Calculated properties

DFT (LDA) gives CaMg2 in P63/mmc a density of states N(E) averaged over approximately EF ± 0.4 eV of 0.687 states/eV per atom.